Task: estimate the HISS result for the v_O–P_Si pair in α-quartz SiO₂ (net spin moment: 0 μB for charge +1, 1 μB for charge 0, metastable defect configuration for charge 0).
Answer: mass-weighted displacement ΔQ between the charge states (+1/0) 5.83 amu^½ Å and largest displacement of an atom between the charge states (+1/0) 0.58 Å

Q: What does HISS give for the v_O–Sn_In pair in InGaZnO₄ (P2/m, no. 10) (with cation ordering, the In site having 6 O at 2.19 Å on average and the O site 1 Ga + 3 In at 2.15 Å on average, spin moment 0 μB at charge +3 and 1 μB at charge +2, metastable form taken at charge +2) (remark: one charge is never the lowest (negative U); the pair isn't bound at some charges)?
A: The mass-weighted displacement ΔQ between the charge states (+3/+2) is 7.18 amu^½ Å and the largest displacement of an atom between the charge states (+3/+2) is 0.62 Å.